Computed values

Crystal & System & Method & Remark & Result \\
\hline
RuH(PF3)3 adsorbed on Ru(0001) & - & rev-vdW-DF2 & some starts fell apart, so it may be short-lived & net Bader charge of the adsorbate -0.40 e; adsorbate-induced work function change, one adsorbate per 1.59 nm² 0.22 eV; harmonic ν_max of the adsorbate 957 cm-1 \\
HCl(ads) on Cl-precovered Mo(110) with an Cl areal density of 5.3 × 10^14 cm⁻² & 1.12 nm² cell & rev-vdW-DF2 & an adsorbed state may be short-lived & net Bader charge of the adsorbate -0.05 e; work function change upon adsorption, ΔΦ -0.08 eV; harmonic ν_max of the adsorbate 1888 cm-1 \\
GaMe3 adsorbed on α-cristobalite SiO2(101) with 4.9 Si-CH3 per nm² & coverage 0.61 per nm², intact & r²SCAN+rVV10 & - & net Bader charge of the adsorbate 0.01 e; shift in the local vacuum level above the surface upon adsorption 0.01 eV \\